At the r²SCAN+rVV10 level, the TlAgTe(211) surface (space group No. 62) shows a surface energy σ of 0.5 J m-2.
At the r2SCAN meta-GGA level, the LiLaMg2(001) surface (space group No. 129) (another cut) shows a surface energy σ of 0.8 J m-2.